{"formula": "Zr3Pd2NiAl3", "sg": "P-62m", "xc": "MACE-MPA-0 (machine-learned potential)", "remark": "doubtful: it relaxed to a cell whose proportions differ from the given one's by over 8%", "elastic constant C44 [GPa]": 65.24, "highest zone-centre vibration of the computed cell [cm⁻¹]": 295.6, "Poisson's ratio (Hill average)": 0.363, "longitudinal speed of sound in a polycrystal [km/s]": 5.128, "transverse speed of sound in a polycrystal [km/s]": 2.381, "elastic Debye temperature [K]": 308.8}
{"formula": "Li2PbMnCl6", "sg": "R-3", "xc": "PET-OMat-S (machine-learned potential)", "elastic constant C44 [GPa]": 10.88, "highest zone-centre vibration of the computed cell [cm⁻¹]": 265.3, "Poisson's ratio (Hill average)": 0.325, "longitudinal speed of sound in a polycrystal [km/s]": 3.524, "transverse speed of sound in a polycrystal [km/s]": 1.796, "elastic Debye temperature [K]": 206.1}